First-principles data

| Formula | Symmetry | Case | Functional | Remark | Result |
|---|---|---|---|---|---|
| CO loss from RhCl(CO)2* to give RhCl(CO)* and CO* on Rh(211) with a pre-existing adlayer of 7.5 CO per nm² | - | simulation cell of 1.07 nm² in the surface plane | r2SCAN+rVV10//rev-vdW-DF2 | the same calculation in rev-vdW-DF2 missed its lab check on clean surfaces' barriers; the saddle has no imaginary mode on a rigid slab; the saddle is mainly another motion than the bond's breaking; the slab's lower magnetic state isn't used | activation energy (Ea) relative to the adsorbed reactant state 0.05 eV; ETS(covered) − ETS(clean), both relative to the gas phase 0.93 eV |
| gas-phase dissociation S(NMe2)2⁺ → S(NMe2)⁺ + NMe2 | - | - | ωB97M-V//ωB97X-D3(BJ) | not checked against measurements | dissociation energy (T = 0 K) 2.53 eV |
| amorphous Rh65Ti35 (a-Rh65Ti35) | - | quenched from the melt, no thermal motion | r2SCAN + Kubo-Greenwood on PBEsol geometries | this method missed its lab check on glasses; one sample is partly crystalline; a learned potential made the glass | residual electrical resistivity ρ_res 167 μΩ cm |
| otherwise H-saturated Si(110) surface | - | band of the Ge-H stretch of GeH bonded to Ge and two Si (one mode per cell) at the reacting site after the step PH3(g) → PH2* + H* (at two bonded surface atoms (bare Ge and bare Ge)), lateral cell size 1.3 nm² | GGA-PBEsol | the product may have lower forms | harmonic frequency ω 2002 1/cm |
| wurtzite GaN | P63mc | Be on Ga's site next to F on N's site, net spin 1 μB at charge 0 and 0 μB at charge -1 | DD-r2SCAN | one charge is never the lowest (negative U) | ΔQ in the one-dimensional configuration coordinate diagram (0/-1) 3.59 amu^½ Å; maximum atomic displacement between charge states 0 and -1 0.31 Å |
| HfO2 | Pca2_1 | defect pair of Si substituting for Hf and Y substituting for Hf, C1 geometry, q = -1 | HSE06 at r2SCAN's lattice | - | average distance between the defect Si atom and 4 neighboring O atoms 1.691 Å |
| (Ga, Y)-codoped w-AlN with Ga on 16.7% and Y on 16.7% of cation sites | - | cell relaxed to zero stress, single Al32Ga8Y8N48 SQS, all units switched together via the layered hexagonal phase | GGA-PBEsol | not checked against measurements | polarization switching barrier 220.0 meV per formula unit; relative energy of the reversed state (initial state = 0, dopants not redistributed) 1.1 meV per formula unit |
| MgO | Fm-3m | C substituting for O, charge +4, C3v symmetry, local vibrational mode: the 2nd highest of 2, 2-fold degenerate | r²SCAN | its lab check passed, but had no case like this | ¹²C→¹³C isotope shift of the harmonic frequency for the defect's C atom -22.0 1/cm |
| reaction Ru(EtCp)(dmpd)* + O* → Ru(CH3C(CH2)CHC(CH2)CH2)(EtCp)* + OH* on Ru(10-15) precovered with 5.9 O per nm² | - | 1.69 nm² cell, dmpd: 2,4-dimethylpentadienyl | harmonic transition-state theory on optB88-vdW//rev-vdW-DF2 | the same calculation in rev-vdW-DF2 missed its lab check on clean surfaces' barriers; the layer rearranges into a higher form than its reference, and a lower one may exist; the barrier may be far too high, as the path may not begin at the reactant's lowest pose; the search may have missed a lower arrangement of the layer; may be too fast, as any rise to the separated fragments isn't counted | base-10 logarithm of the per-site forward rate constant in s⁻¹ at 200 °C and unit coverages -12.8; base-10 logarithm of the per-site forward rate constant in s⁻¹ at 300 °C and unit coverages -8.5; base-10 logarithm of the per-site forward rate constant in s⁻¹ at 400 °C and unit coverages -5.5 |
| NbC | Fm-3m | vacancy-assisted Bi migration, on the Nb sublattice, in a pair with one Nb vacancy | r²SCAN | not checked against measurements; the host rearranges differently round the pair and the lone vacancy | vacancy–solute binding energy, positive for attraction 0.04 eV |
| In-Ga-Zn oxide (amorphous, 1:3:6 metal atomic ratio) | - | Zn atom (bonded to 4 O; 4.00 Å from the defect) at an O vacancy (charge 0; the missing O was bonded to 1 In, 1 Ga and 2 Zn; nearest metals In at 1.6 Å, Ga at 1.9 Å, Zn at 2.1 Å, Zn at 2.1 Å and Zn at 3.5 Å) | r²SCAN | such values missed their lab check; a learned potential made the glass | zinc-67 quadrupolar coupling C_Q 26.7 MHz; electric-field-gradient (EFG) asymmetry η 0.58 |
| the reaction Al(CH3CH(CH2)CH3)3* → Al(CH3CH(CH2)CH3)2* + CH3CH(CH2)CH3* on Al/Cu-terminated θ-CuAl2(101) | - | - | harmonic transition-state theory on r2SCAN+rVV10//rev-vdW-DF2 | the same calculation in rev-vdW-DF2 missed its lab check on barriers | log10 of the forward rate constant in s⁻¹ at 200 °C 11.9; log10 of the forward rate constant in s⁻¹ at 300 °C 11.9; log10 of the forward rate constant in s⁻¹ at 400 °C 11.9; log10 of the backward rate constant in site⁻¹ s⁻¹ at 300 °C and unit coverages 4.4; log10 of the reactive sticking coefficient at 300 °C 0.0 |
| interstitial S at the asymmetric 52.2° grain boundary (3 -4 0)/(2 -11 10) (Σ75) in bcc Mo | - | site ranked 49 of 93 from the most stable by a learned potential, 0.67 solute atoms per nm² | r²SCAN | - | minimum S–Mo separation 2.34 Å; Bader partial charge on the S solute -1.19 e; Voronoi atomic volume at the sulfur solute 14.1 Å^3 |
| α-quartz SiO2 | P3221 | Ge on Si's site next to a vacancy of O, net spin 0 μB at charge 0 and 1 μB at charge -1 | r²SCAN | the same atoms are lower as another defect; from an extrapolated curve; such barriers missed their lab check, and real ones can be far lower | classical electron capture barrier at charge 0 from the configuration coordinate diagram 0.23 eV; Marcus activation energy for electron capture by the defect in charge state 0 0.20 eV; Marcus activation energy for hole capture by the defect in charge state -1 2.01 eV |
| reaction Al(EtCp)I2* → AlI2* + (EtCp)* on Al-terminated Ni2Al3(10-11) | - | - | harmonic transition-state theory on optB88-vdW//rev-vdW-DF2 | the same calculation in rev-vdW-DF2 missed its lab check on barriers; an adsorbate's ring lies on the surface, and has nearly left its metal | log10 of the forward rate constant in s⁻¹ at 200 °C 5.7; log10 of the forward rate constant in s⁻¹ at 300 °C 6.9; log10 of the forward rate constant in s⁻¹ at 400 °C 7.7 |
| interstitial Zn in amorphous Ru72B28 | - | relaxed from the largest voids, site-averaged | RPBE on r2SCAN geometries | not checked against measurements; a learned potential made the glass; some hops end in hardly any well | transition-state solution energy for the easiest hop, relative to bulk zinc 2.22 eV |